Relaxed structures from a DFT study of an N vacancy near the interface of Al2O3 on GaN(0001)

They can include metastable forms and reference structures, such as a clean host or a free molecule. Learned potentials proposed many of the starting structures, and made any amorphous part.

A reaction's end (Al52Ga75H5N74O79, charge +2), relaxed in HSE06:
285
Lattice="11.4785 0 0 -0.4415 11.47 0 -0.3313 -0.3754 23.6772" pbc="T T T"
N 0.787 10.081 0.041
N 8.73 2.451 0.119
N 2.515 4.002 0.072
N 10.945 4.784 0.114
N 7.85 5.497 0.067
N 6.521 0.164 0.227
N 0.331 1.681 0.186
N 4.737 6.264 0.173
N 6.955 8.552 0.161
N 3.895 9.361 0.184
N 1.675 7.06 0.257
N 10.036 7.823 0.302
N 9.151 10.879 0.274
Ga 7.328 3.73 0.615
Ga 5.144 1.478 0.658
Ga 2.153 2.192 0.686
Ga 10.478 3.006 0.735
Ga 4.294 4.468 0.735
Ga 6.536 6.753 0.745
Ga 2.537 10.623 0.73
Ga 8.286 0.706 0.806
Ga 1.218 5.24 0.78
Ga 9.575 5.998 0.775
Ga 3.47 7.574 0.807
Ga 0.336 8.354 0.826
Ga 5.654 9.821 0.815
Ga 10.962 11.331 0.781
Ga 8.678 9.079 0.872
N 5.179 1.441 2.664
N 2.104 2.201 2.67
N 10.492 2.965 2.71
N 7.37 3.72 2.666
N 4.292 4.492 2.711
N 1.215 5.261 2.739
N 6.518 6.786 2.747
N 2.535 10.62 2.706
N 10.951 11.372 2.735
N 8.275 0.661 2.754
N 9.601 6.003 2.776
N 3.429 7.562 2.754
N 0.344 8.325 2.771
N 8.72 9.085 2.807
N 5.642 9.849 2.763
Ga 8.701 2.444 3.213
Ga 7.82 5.49 3.213
Ga 6.491 0.179 3.344
Ga 3.424 0.932 3.331
Ga 0.353 1.69 3.343
Ga 5.607 3.213 3.317
Ga 2.536 3.973 3.348
Ga 4.74 6.269 3.349
Ga 10.949 4.737 3.365
Ga 1.667 7.043 3.383
Ga 10.055 7.806 3.379
Ga 6.955 8.575 3.394
Ga 3.86 9.356 3.361
Ga 0.795 10.109 3.391
Ga 9.186 10.876 3.373
H 9.187 3.542 4.939
N 6.542 0.205 5.304
N 3.442 0.936 5.296
N 0.371 1.676 5.314
N 8.75 2.665 5.261
N 5.628 3.251 5.285
N 2.522 3.984 5.314
N 10.916 4.729 5.344
N 4.767 6.288 5.307
N 1.666 7.042 5.337
N 10.051 7.795 5.338
N 6.98 8.57 5.341
N 3.875 9.362 5.317
N 0.787 10.1 5.34
N 9.196 10.898 5.332
Ga 4.284 4.51 5.932
Ga -0.066 -0.096 6.005
Ga 8.284 0.604 5.985
Ga 5.192 1.457 5.954
Ga 2.137 2.193 5.982
Ga 7.309 3.868 5.979
Ga 1.238 5.274 5.997
Ga 9.662 6.044 6.015
Ga 6.51 6.805 5.966
Ga 3.433 7.58 5.956
Ga 0.358 8.324 5.995
Ga 8.75 9.092 5.981
Ga 5.632 9.869 5.958
Ga 2.551 10.631 5.976
Ga 10.673 2.943 6.093
N 8.307 0.703 7.892
N 5.183 1.464 7.889
N 2.101 2.205 7.936
N 7.411 3.773 7.892
N 4.308 4.521 7.866
N 9.604 6.028 7.926
N 6.55 6.819 7.887
N 3.432 7.582 7.897
N 0.35 8.317 7.939
N 8.771 9.108 7.918
N 5.644 9.895 7.894
N 2.539 10.636 7.919
N -0.064 -0.088 7.951
N 10.54 2.957 7.984
N 1.214 5.267 7.957
Ga 8.739 2.479 8.548
Ga 5.622 3.247 8.515
Ga 4.764 6.305 8.5
Ga 6.985 8.635 8.524
Ga 3.87 9.374 8.545
Ga 6.513 0.216 8.559
Ga 3.429 0.936 8.594
Ga 2.57 3.983 8.56
Ga 10.919 4.766 8.62
Ga 7.841 5.548 8.595
Ga 1.683 7.065 8.589
Ga 10.073 7.812 8.605
Ga 0.802 10.086 8.628
Ga 9.211 10.892 8.593
Ga 0.376 1.657 8.677
N 5.639 3.268 10.425
N 4.791 6.328 10.411
N 6.995 8.677 10.443
N 6.501 0.258 10.49
N 3.405 0.936 10.538
N 8.745 2.473 10.466
N 2.605 3.985 10.509
N 7.82 5.547 10.53
N 10.075 7.764 10.542
N 3.861 9.387 10.475
N 9.223 10.899 10.525
N 0.354 1.643 10.646
N 10.881 4.758 10.567
N 1.705 7.038 10.559
N 0.808 10.026 10.582
Ga 1.234 5.229 11.026
Ga 7.394 3.731 11.066
Ga 4.383 4.566 11.084
Ga 6.515 6.884 11.087
Ga 3.499 7.599 11.091
Ga 8.777 9.121 11.106
Ga 5.637 9.933 11.068
Ga 8.287 0.688 11.174
Ga 5.159 1.529 11.165
Ga 2.137 2.223 11.23
Ga 10.478 2.939 11.163
Ga 2.546 10.622 11.22
Ga 9.54 6.036 11.299
Ga 0.347 8.245 11.27
Ga -0.501 11.275 11.318
H 8.333 0.661 12.71
O 1.096 5.044 12.845
O 6.603 7.411 12.836
O 4.816 1.936 12.925
O 7.319 3.376 12.873
O 4.772 4.782 12.921
O 3.903 7.518 12.881
O 9.089 8.973 12.925
O 5.338 10.011 12.875
O 1.838 2.476 13.057
O 10.39 3.017 13.082
O 9.039 6.145 13.138
O -0.237 10.719 13.103
O 2.561 10.844 13.095
O 0.232 7.858 13.163
Al 8.157 7.689 13.681
Al 5.599 3.302 13.751
Al 0.502 3.609 13.804
Al 5.31 8.4 13.814
Al 8.716 2.908 13.9
Al 4.045 6.085 13.916
Al 4.168 10.906 13.943
Al 0.844 6.39 13.956
Al 10.581 9.217 14.085
Al 1.137 11.142 14.329
Al 2.821 2.405 14.554
O 8.658 1.332 14.752
O -0.286 5.237 14.829
O 2.445 6.204 14.754
Al 9.341 5.744 14.923
O 6.976 8.635 14.857
O 5.532 0.484 15.011
O 4.12 3.581 14.998
O 4.262 9.433 14.972
O 5.096 6.877 15.056
O 9.64 7.63 15.105
O 3.042 0.745 15.22
O 0.423 0.784 15.203
O 6.664 2.982 15.219
O 8.974 4.03 15.186
O 0.706 9.618 15.236
O 9.449 10.257 15.223
Al 10.148 0.513 15.384
O 1.344 3.153 15.369
Al 7.025 1.177 15.591
O 7.535 5.956 15.669
Al 7.969 9.651 15.945
Al 6.508 7.335 16.129
Al 7.46 4.232 16.287
Al 4.503 0.844 16.499
Al 2.437 6.502 16.501
Al -0.143 5.087 16.633
O 7.258 11.103 16.557
Al 0.618 1.994 16.655
Al 4.335 3.958 16.726
Al 4.078 9.168 16.66
O 10.323 1.479 16.844
O 2.602 8.222 16.846
O 0.751 6.541 16.854
Al 0.971 9.063 16.887
O 9.742 5.829 16.969
Al 9.61 7.611 17.026
O 7.969 8.288 17.089
O 6.146 1.444 17.203
O 3.804 2.365 17.281
O 5.911 4.522 17.36
O 3.218 5.212 17.416
O 5.329 8.061 17.355
O 10.759 8.897 17.442
O 0.02 3.59 17.527
O 3.978 10.759 17.465
O 8.496 3.831 17.777
Al 9.528 2.458 18.039
Al 7.133 0.364 18.074
O 1.506 1.418 18.15
O 1.543 9.845 18.473
Al 9.057 5.362 18.702
O 8.481 1.177 18.764
Al 3.262 2.312 18.957
O 9.688 7.209 19.012
Al 5.062 7.681 19.065
Al 10.273 9.317 19.114
Al 1.527 -0.028 19.206
Al 5.877 4.638 19.177
O 5.901 10.792 19.253
O -0.637 11.032 19.305
Al 0.3 3.466 19.387
O 2.128 3.681 19.382
Al 2.917 5.324 19.373
O 4.639 6.014 19.427
O 3.738 8.813 19.442
O 8.685 10.12 19.401
Al 4.084 10.652 19.358
O 10.54 2.206 19.504
O 10.684 4.951 19.498
O 1.653 6.643 19.452
O 3.382 0.599 19.608
Al 1.931 8.446 19.65
Al 9.854 0.505 19.684
O 4.796 3.277 19.669
O 7.518 5.202 19.707
Al -0.211 6.67 19.827
Al 7.104 9.688 19.872
O 6.484 8.097 19.95
O 0.099 8.508 20.089
O 1.57 -0.29 21.141
O 0.523 3.606 21.321
O 3.032 5.143 21.309
O 3.97 10.623 21.331
O 9.314 0.632 21.421
O 6.717 2.095 21.368
Al 5.219 2.944 21.525
O 2.027 8.64 21.474
O 3.401 2.281 21.559
O 8.941 3.858 21.598
O 5.795 4.769 21.555
Al 7.586 5.127 21.621
O 10.78 6.325 21.574
O 7.229 9.753 21.647
Al 3.155 0.452 21.661
O 8.008 6.911 21.743
Al 2.227 3.639 21.842
O 4.823 7.64 21.759
O 10.024 9.252 21.763
Al 0.469 9.583 21.758
Al 8.336 2.131 21.892
Al 10.596 4.522 21.881
Al 6.62 8.065 21.882
Al 4.467 5.895 21.975
Al 3.653 9.001 21.995
Al 9.618 7.522 22.144
Al 8.76 10.468 22.122
H -0.016 1.283 22.844
H 6.212 -0.248 22.884
H 1.339 6.715 22.915
N 3.081 0.508 23.653
N 5.239 2.86 23.66
